Simulation summary

- underdense amorphous InGaZnO<sub>4</sub> of density 5.24 g/cm³, Ga atom (neighbours O at 1.84, 1.84 and 1.88 Å; nearest metal Zn at 3.04 Å; 1.84 Å from the defect) with the most spin in its sphere at an O vacancy holding one H (charge 0; as H on metal; the missing O was bonded to 1 Ga and 2 Zn; nearest metals Ga at 1.8 Å, Zn at 1.9 Å, Zn at 2.1 Å, Zn at 2.8 Å and Zn at 3.8 Å): r2SCAN meta-GGA (remark: a learned potential made the glass; it may ionize in a larger cell; this form is never the stable one in HSE06) net s spin on the atom (in its PAW sphere) 0.068 electrons, net p spin on the atom (in its PAW sphere) 0.068 electrons, net d spin on the atom (in its PAW sphere) 0.006 electrons